| compound | system | functional | remark | surface stress component parallel to the 7.13 Å lattice vector (positive = tensile) [N/m] | τ⊥ (surface stress normal to the 7.13 Å cell edge, tension positive) [N/m] | magnitude of the shear component of the surface stress along the 7.13 Å axis [N/m] |
|---|---|---|---|---|---|---|
| a free-standing (101) film of 5 cation layers cut from tetragonal (P42/nmc) HfO2 | indexed on a 3.6 × 3.6 × 5.2 Å cell, with 3 H2O taken up on each face per 45 Å² cell | r2SCAN+rVV10 | not checked against measurements; it may have no barrier to the lower form; only metastable | 0.23 | 2.47 | 0.93 |